Calculated properties

1. PdPt2Bi2 [R-3m]: r2SCAN+rVV10 G-modulus 28 GPa, Young's modulus (Y) 79 GPa
2. NbTe5 [Cmcm]: r2SCAN+D4 G-modulus 8 GPa, Young's modulus (Y) 22 GPa
3. MgZn4Se5 [I-4]: DFT-r2SCAN G-modulus 27 GPa, Young's modulus (Y) 70 GPa
4. Sc5ZrC4 [C2/m]: DFT-r2SCAN G-modulus 86 GPa, Young's modulus (Y) 208 GPa
5. Pt3Sb2 [Ibam]: DFT-r2SCAN G-modulus 25 GPa, Young's modulus (Y) 70 GPa
6. MgHgS2 [P-4m2]: r2SCAN+rVV10 G-modulus 16 GPa, Young's modulus (Y) 45 GPa
7. InAsTe3 [Pnma]: r2SCAN+rVV10 G-modulus 11 GPa, Young's modulus (Y) 29 GPa
8. Mn14FeCo [P4/mmm]: DFT-r2SCAN G-modulus 57 GPa, Young's modulus (Y) 136 GPa
9. GdFe4Al8 [I4/mmm]: DFT-r2SCAN G-modulus 89 GPa, Young's modulus (Y) 214 GPa
10. Ti16Si31As [C2]: DFT-r2SCAN G-modulus 123 GPa, Young's modulus (Y) 288 GPa
11. LiPt [P-6m2]: DFT-r2SCAN G-modulus 56 GPa, Young's modulus (Y) 145 GPa
12. CuZn2GaTe4 [I-42m]: DFT-r2SCAN G-modulus 27 GPa, Young's modulus (Y) 68 GPa
13. LaCu4Si2 [Cmmm]: DFT-r2SCAN G-modulus 66 GPa, Young's modulus (Y) 167 GPa
14. LiNi4Cu7 [P-1]: DFT-r2SCAN G-modulus 66 GPa, Young's modulus (Y) 174 GPa
15. Sr24Hf5SiO36 [P-3]: DFT-r2SCAN G-modulus 53 GPa, Young's modulus (Y) 135 GPa
16. Sc2CBi [P63/mmc]: DFT-PBEsol G-modulus 56 GPa, Young's modulus (Y) 142 GPa